Computed values

Formula	Space group	System	Theory	Remark	Result	experiment
CuPt-ordered GaAlAs2	-	(11-20) surface, thickness t = 10.0 Å	HSE06@PBE	-	EA 4.15 eV	-
SbGaSe2Te	R3m	-	PBE+D4	-	density of states within about 0.2 eV of the Fermi energy 0.165 states/eV per atom	-
magnesia (MgO)	R-3m	neutral Mg monovacancy, (111)-oriented, in-plane biaxial strain of -2.4%, supercell size 32 atoms	HSE	-	calculated largest gap near EF 6.081 eV; calculated energy gap between occupied and unoccupied states 0.000 eV; total spin moment ms of the cell 1.995 Bohr magnetons; maximum site-projected spin moment 0.203 Bohr magnetons	undoped MgO (rock-salt, Fm-3m): band gap 7.8 eV (approximate)
TaMoS2Te2	Cm	isolated sheet, 1 monolayer	DFT-LDA	doubtful	work function Φ 4.97 eV	-
PtNiGeSi	Pmn21	-	GGA-PBE	-	formation energy per atom -0.48 eV/atom	-
Ti2SiO6	C2	-	GGA-PBE	-	volume 17.9 Å³ per atom	-
Si2AsP	-	neutral P on the As site (site 2 of 3) in a sheet, 36-atom supercell	HSE03	doubtful	calculated largest gap near EF 2.358 eV; calculated energy gap between occupied and unoccupied states 2.358 eV	-
Hf2TiC3	P-3m1	neutral Hf monovacancy, 24-atom supercell	GGA-PBE	-	density of states within about 0.4 eV of the Fermi energy 0.299 states/eV per atom	-
TiGeO4	Cmmm	(010) surface, thickness t = 6.5 Å	GGA-PBE	-	ionisation energy 7.83 eV	-
K4Na4O2I3Cl	Amm2	-	r²SCAN	-	calculated E_gap 1.92 eV	-
ScIn3	-	film with its surfaces parallel to the (111) planes, roughly 13 angstroms thick	GGA-PBEsol	-	density of states within about 0.2 eV of the Fermi energy 0.552 states/eV per atom	-
Hf3ZrN4	P4/mmm	-	r²SCAN	-	cell parameter a 3.203 angstrom; cell parameter along the c axis 9.069 angstrom	-
hexagonal diamond silicon	-	(10-10) surface, film thickness: 10.0 Å, termination: H	revTPSS	doubtful: it includes the strain energy of another functional's geometry	surface energy referenced to the bulk and molecular H2 0.111 J/m2	-
TaFeSb	I-4m2	neutral Sb vacancy, under -0.5% of biaxial strain in the (001) plane (on the ordered crystal's own axes), 24-atom cell, from the pure elements	GGA-PBEsol	-	formation energy 6.04 eV	-
NbNiSi	F-43m	Fe on the Ni site, 1-in-8 replacement	r²SCAN	-	energy of substitution -0.70 eV	-
spinel nickel germanate	-	-	GGA-PBE	doubtful	maximum site-projected spin moment 1.588 Bohr magnetons	ordered moment 2.2 μB (spinel, for Ni, neutron diffraction)
Si3Ge2Sn	P3m1	(11-20) surface, film thickness: 6.0 Å, termination: H	GGA-PBEsol	-	surface energy referenced to the bulk and molecular H2 0.194 J/m2	-
MgZn3O4	Amm2	neutral Zn on the Mg site, 32-atom cell, chemical potentials of the pure elements	GGA-PBEsol	-	formation energy 2.44 eV	-
TiPtSe2Te2	Pm	isolated sheet, 2 monolayers	DFT-LDA	doubtful	work function Φ 4.61 eV	-
Re3Ni	P63/mmc	(0001) surface, 4.4 Å film	GGA-PBE	-	density of states within about 0.2 eV of the Fermi energy 1.391 states/eV per atom	-
ferroelectric LN	-	(11-20) surface, thickness t = 7.7 Å	GGA-PBEsol	-	ionisation energy 7.20 eV	-
cinnabar HgTe	P3121	-	GGA-PBE	-	cell parameter a 4.741 angstrom; cell parameter along the c axis 10.42 angstrom; D_calc 8.062 g/cm³; avg. NN distance rNN 2.745 angstrom; shortest interatomic distance 2.745 angstrom	HgTe (F-43m): density 8.17 g/cm³
rutile SnO2	P42/mnm	(001) surface, 6.5 Å film	revPBE+D3(BJ)	-	surface formation energy 1.99 J/m2	-
Sn2Sb2Se2Te3	Cm	-	SevenNet-0 (machine-learned potential)	-	max. Γ phonon freq. (computed cell) 140.0 cm-1	-
Hf2GeSiO8	I-4	-	GGA-PBEsol	-	electron band mass 1.18 mₑ	-
C49 zirconium disilicide	-	(110) surface, thickness t = 7.1 Å	GGA-PBE	doubtful: it includes the strain energy of another functional's geometry	surface formation energy 1.84 J/m2	-
Nb2MoCN2	P-6m2	In on the Mo site, 1-in-4 replacement	GGA-PBE	-	density of states within about 0.4 eV of the Fermi energy 0.383 states/eV per atom	-
Al5PAs4	Cm	neutral As vacancy (site 3 of 4), 30-atom cell	GGA-PBEsol	doubtful: the moment doesn't fit the electron count, so bands are partly filled on this k-mesh	calculated largest gap near EF 0.627 eV; calculated energy gap between occupied and unoccupied states 0.000 eV	-
lanthanum yttrium oxide (LaYO3)	P3m1	(11-20) surface, thickness t = 7.6 Å	HSE06@PBE	-	EA 1.10 eV	-
B1 sodium bromide	-	(110) surface, thickness t = 4.2 Å	GGA-PBEsol	-	ionisation energy 6.20 eV	-
Ge2SbGaSe5	P3m1	-	r²SCAN	doubtful: it includes the strain energy of another functional's geometry	formation energy per atom -0.25 eV/atom	-
TaSn2S3Se3	-	neutral Se monovacancy (site 1 of 3) in a sheet, 27-atom cell, chemical potentials of the pure elements	GGA-PBE	-	formation energy 1.15 eV	-